Simulation summary

1. perfect fcc lattice of copper, 0 K tensile loading normal to (11-1), laterally clamped and unsheared, slip excluded by the minimal cell, tension-positive convention: r2SCAN normal stress at 0% strain 0.1 GPa, normal stress at 3% strain 7.1 GPa, normal stress at 6% strain 12.8 GPa, normal stress at 9% strain 17.2 GPa, normal stress at 12% strain 20.5 GPa, normal stress at 15% strain 22.8 GPa